{"formula": "Ge2SiN4", "sg": "#11", "case": "ε_[001] = +3%, uniaxial", "xc": "GGA-PBE", "electron effective mass [electron masses]": 0.32}
{"formula": "niobium phosphide (NbP)", "sg": "#109", "case": "(001) plane strained biaxially by -1%", "xc": "GGA-PBEsol", "energy relative to the unstrained cell [meV/atom]": 3.646, "mean in-plane stress, positive in tension [GPa]": -3.822}
{"formula": "magnesium metasilicate (MgSiO3)", "sg": "#44", "experimental value": "MgSiO3 (enstatite (orthorhombic), Pbca): formation enthalpy -1545.6 kJ/mol (298.15 K)", "xc": "r²SCAN", "formation energy [eV per atom]": -2.8}
{"formula": "Ag4NBr", "sg": "#215", "xc": "GGA-PBEsol", "electron effective mass [electron masses]": 0.24}
{"formula": "zinc blende gallium(III) nitride", "sg": "#216", "experimental value": "band gap 3.3 eV (cubic)", "xc": "r²SCAN", "calculated band gap [eV]": 2.1}
{"formula": "HfZrN2", "sg": "#123", "case": "(001) plane strained biaxially by +1.6%", "xc": "GGA-PBEsol", "remark": "without LO-TO splitting", "highest zone-center phonon [cm⁻¹]": 539}
{"formula": "Ba2TiRuO6", "sg": "#123", "xc": "MACE-MPA-0 (machine-learned potential)", "bulk modulus [GPa]": 163}
{"formula": "In5Sn", "sg": "R32", "case": "+2% biaxial strain in the (0001) plane, other dimensions held", "xc": "SevenNet-l3i5 (machine-learned potential)", "remark": "doubtful: it relaxed to a cell whose proportions differ from the given one's by over 8%", "energy relative to the unstrained cell [meV/atom]": 4.796, "mean in-plane stress, positive in tension [GPa]": 1.294}